DFT results

r²SCAN gives RuV3Zr2 (P6_3/mmc) a zz component of the Zr electric-field-gradient tensor in its principal axis system of 1.20 ×10²¹ V/m², a zirconium electric field gradient (EFG) asymmetry parameter of 0.01, a modulus of the zirconium nuclear quadrupole coupling e²Qq/h of 5.10 MHz, a highest zero-field quadrupole resonance frequency of the Zr nuclei of 1.53 MHz, a zz component of the V electric-field-gradient tensor in its principal axis system of -1.76 ×10²¹ V/m² and a vanadium electric field gradient (EFG) asymmetry parameter of 0.91.
r²SCAN gives Hf8Ni3Ag (P4/mmm) a zz component of the Ag electric-field-gradient tensor in its principal axis system of -5.71 ×10²¹ V/m² and a silver electric field gradient (EFG) asymmetry parameter of 0.00.
r2SCAN+U predicts that InMnKF6 (P-31c) has a zz component of the F electric-field-gradient tensor in its principal axis system of 6.36 ×10²¹ V/m² and a fluorine electric field gradient (EFG) asymmetry parameter of 0.74.
r²SCAN gives Al2GaAu7 (C2/c) a zz component of the Ga electric-field-gradient tensor in its principal axis system of 3.09 ×10²¹ V/m², a gallium electric field gradient (EFG) asymmetry parameter of 0.20, a modulus of the gallium nuclear quadrupole coupling e²Qq/h of 12.8 MHz, a highest zero-field quadrupole resonance frequency of the Ga nuclei of 6.44 MHz, a zz component of the Al electric-field-gradient tensor in its principal axis system of 1.19 ×10²¹ V/m² and an aluminum electric field gradient (EFG) asymmetry parameter of 0.69.
r2SCAN+rVV10 predicts that Ru4H3BC12O12 (Cm) has a zz component of the B electric-field-gradient tensor in its principal axis system of -0.70 ×10²¹ V/m², a boron electric field gradient (EFG) asymmetry parameter of 0.77, a modulus of the boron nuclear quadrupole coupling e²Qq/h of 0.682 MHz and a highest zero-field quadrupole resonance frequency of the B nuclei of 0.373 MHz.
r²SCAN gives AlTi4PN2 (P-6m2) a zz component of the N electric-field-gradient tensor in its principal axis system of 0.08 ×10²¹ V/m², a nitrogen electric field gradient (EFG) asymmetry parameter of 0.00, a modulus of the nitrogen nuclear quadrupole coupling e²Qq/h of 0.038 MHz and a highest zero-field quadrupole resonance frequency of the N nuclei of 0.028 MHz.
r²SCAN gives CaPtAl11 (C2/m) a zz component of the Ca electric-field-gradient tensor in its principal axis system of -0.83 ×10²¹ V/m², a calcium electric field gradient (EFG) asymmetry parameter of 0.87, a modulus of the calcium nuclear quadrupole coupling e²Qq/h of 0.820 MHz and a highest zero-field quadrupole resonance frequency of the Ca nuclei of 0.162 MHz.
r²SCAN gives La2RhIn6Sn2 (P4/mmm) a zz component of the Sn electric-field-gradient tensor in its principal axis system of 18.0 ×10²¹ V/m² and a tin electric field gradient (EFG) asymmetry parameter of 0.00.
r²SCAN predicts that TiRh2Zn (P4/mmm) has a zz component of the Zn electric-field-gradient tensor in its principal axis system of -0.88 ×10²¹ V/m², a zinc electric field gradient (EFG) asymmetry parameter of 0.00, a modulus of the zinc nuclear quadrupole coupling e²Qq/h of 2.59 MHz and a highest zero-field quadrupole resonance frequency of the Zn nuclei of 0.778 MHz.
r²SCAN predicts that SrLuIO6 (P-31c) has a zz component of the O electric-field-gradient tensor in its principal axis system of 14.0 ×10²¹ V/m², an oxygen electric field gradient (EFG) asymmetry parameter of 0.10, a modulus of the oxygen nuclear quadrupole coupling e²Qq/h of 8.64 MHz and a highest zero-field quadrupole resonance frequency of the O nuclei of 2.59 MHz.
r²SCAN predicts that Ag6Mg6La (Immm) has a zz component of the La electric-field-gradient tensor in its principal axis system of 3.90 ×10²¹ V/m², a lanthanum electric field gradient (EFG) asymmetry parameter of 0.65, a modulus of the lanthanum nuclear quadrupole coupling e²Qq/h of 19.4 MHz and a highest zero-field quadrupole resonance frequency of the La nuclei of 3.98 MHz.
r²SCAN predicts that RhSr3N3 (P6_3/m) has a zz component of the Sr electric-field-gradient tensor in its principal axis system of 10.6 ×10²¹ V/m², a strontium electric field gradient (EFG) asymmetry parameter of 0.37, a modulus of the strontium nuclear quadrupole coupling e²Qq/h of 78.2 MHz, a highest zero-field quadrupole resonance frequency of the Sr nuclei of 12.9 MHz, a zz component of the Rh electric-field-gradient tensor in its principal axis system of -15.0 ×10²¹ V/m² and a rhodium electric field gradient (EFG) asymmetry parameter of 0.00.
r²SCAN predicts that Al6Ag6Ca (Immm) has a zz component of the Ca electric-field-gradient tensor in its principal axis system of 0.33 ×10²¹ V/m², a calcium electric field gradient (EFG) asymmetry parameter of 0.97, a modulus of the calcium nuclear quadrupole coupling e²Qq/h of 0.322 MHz and a highest zero-field quadrupole resonance frequency of the Ca nuclei of 0.062 MHz.
r²SCAN predicts that ScPdF6 (P-1) has a zz component of the Sc electric-field-gradient tensor in its principal axis system of -4.40 ×10²¹ V/m², a scandium electric field gradient (EFG) asymmetry parameter of 0.11, a modulus of the scandium nuclear quadrupole coupling e²Qq/h of 23.4 MHz and a highest zero-field quadrupole resonance frequency of the Sc nuclei of 5.01 MHz.
r²SCAN predicts that LaYb4O10B3 (Cm) has a zz component of the La electric-field-gradient tensor in its principal axis system of 10.9 ×10²¹ V/m², a lanthanum electric field gradient (EFG) asymmetry parameter of 0.91, a modulus of the lanthanum nuclear quadrupole coupling e²Qq/h of 54.3 MHz and a highest zero-field quadrupole resonance frequency of the La nuclei of 10.6 MHz.
r²SCAN predicts that Sc3Se4O12F (P6_3) has a zz component of the Sc electric-field-gradient tensor in its principal axis system of 3.38 ×10²¹ V/m², a scandium electric field gradient (EFG) asymmetry parameter of 0.44, a modulus of the scandium nuclear quadrupole coupling e²Qq/h of 18.0 MHz, a highest zero-field quadrupole resonance frequency of the Sc nuclei of 3.78 MHz, a zz component of the F electric-field-gradient tensor in its principal axis system of -6.42 ×10²¹ V/m² and a fluorine electric field gradient (EFG) asymmetry parameter of 0.00.
r2SCAN+U gives NiK2P2O6 (R-3m) a zz component of the K electric-field-gradient tensor in its principal axis system of 1.89 ×10²¹ V/m², a potassium electric field gradient (EFG) asymmetry parameter of 0.00, a modulus of the potassium nuclear quadrupole coupling e²Qq/h of 2.76 MHz, a highest zero-field quadrupole resonance frequency of the K nuclei of 1.38 MHz, a zz component of the Ni electric-field-gradient tensor in its principal axis system of 0.059 ×10²¹ V/m² and a nickel electric field gradient (EFG) asymmetry parameter of 0.00.
r²SCAN gives Zn6Ti5Hf (Immm) a zz component of the Hf electric-field-gradient tensor in its principal axis system of -2.51 ×10²¹ V/m², a hafnium electric field gradient (EFG) asymmetry parameter of 0.58, a modulus of the hafnium nuclear quadrupole coupling e²Qq/h of 205 MHz and a highest zero-field quadrupole resonance frequency of the Hf nuclei of 42.3 MHz.
r²SCAN gives Ta2Ru5SiB2 (P4/mbm) a zz component of the Ta electric-field-gradient tensor in its principal axis system of 18.4 ×10²¹ V/m², a tantalum electric field gradient (EFG) asymmetry parameter of 0.53, a modulus of the tantalum nuclear quadrupole coupling e²Qq/h of 1414 MHz, a highest zero-field quadrupole resonance frequency of the Ta nuclei of 294 MHz, a zz component of the Si electric-field-gradient tensor in its principal axis system of 2.31 ×10²¹ V/m² and a silicon electric field gradient (EFG) asymmetry parameter of 0.00.
r²SCAN predicts that Cr5V4Nb (P4/mmm) has a zz component of the Nb electric-field-gradient tensor in its principal axis system of -2.39 ×10²¹ V/m², a niobium electric field gradient (EFG) asymmetry parameter of 0.00, a modulus of the niobium nuclear quadrupole coupling e²Qq/h of 18.5 MHz and a highest zero-field quadrupole resonance frequency of the Nb nuclei of 3.08 MHz.
r²SCAN gives BaB2O4 (BBO) (R-3c) a zz component of the B electric-field-gradient tensor in its principal axis system of 2.55 ×10²¹ V/m², a boron electric field gradient (EFG) asymmetry parameter of 0.64, a modulus of the boron nuclear quadrupole coupling e²Qq/h of 2.50 MHz and a highest zero-field quadrupole resonance frequency of the B nuclei of 1.33 MHz.
r²SCAN gives MnNi2Zn2 (C2/m) a zz component of the Mn electric-field-gradient tensor in its principal axis system of 3.23 ×10²¹ V/m², a manganese electric field gradient (EFG) asymmetry parameter of 0.09, a modulus of the manganese nuclear quadrupole coupling e²Qq/h of 25.7 MHz, a highest zero-field quadrupole resonance frequency of the Mn nuclei of 7.71 MHz, a zz component of the Ni electric-field-gradient tensor in its principal axis system of 0.82 ×10²¹ V/m² and a nickel electric field gradient (EFG) asymmetry parameter of 0.62.
r²SCAN predicts that Zn2Pd2ZrSc (P-3m1) has a zz component of the Zn electric-field-gradient tensor in its principal axis system of 8.29 ×10²¹ V/m², a zinc electric field gradient (EFG) asymmetry parameter of 0.00, a modulus of the zinc nuclear quadrupole coupling e²Qq/h of 24.4 MHz and a highest zero-field quadrupole resonance frequency of the Zn nuclei of 7.33 MHz.
r²SCAN predicts that BiNi2SrSb (P2_1/m) has a zz component of the Sr electric-field-gradient tensor in its principal axis system of 1.70 ×10²¹ V/m², a strontium electric field gradient (EFG) asymmetry parameter of 0.01, a modulus of the strontium nuclear quadrupole coupling e²Qq/h of 12.5 MHz, a highest zero-field quadrupole resonance frequency of the Sr nuclei of 2.09 MHz, a zz component of the Bi electric-field-gradient tensor in its principal axis system of -44.2 ×10²¹ V/m² and a bismuth electric field gradient (EFG) asymmetry parameter of 0.07.